Simulation summary

Formula & System & Method & Cu 2p3/2 XPS peak position on a Fermi-referenced binding-energy scale calibrated with one measured line [eV] & Cu 2p3/2 chemical shift referenced to the substrate's own Cu 2p3/2 line [eV] & Initial-state contribution to the Cu 2p3/2 core-level shift relative to the substrate peak [eV] & Final-state term of ΔEB(Cu 2p3/2) relative to the substrate peak [eV] \\
\hline
bare Cu(111) & surface Cu atom (bonded to 9 Cu, and to S of the adsorbate; level with the adsorbate-free surface's top heavy atom; one of 3 alike) beside adsorbed atomic S, coverage 1.14 per nm² & r2SCAN ΔSCF on r2SCAN+rVV10 geometries & 932.72 & -0.08 & 0.02 & -0.10 \\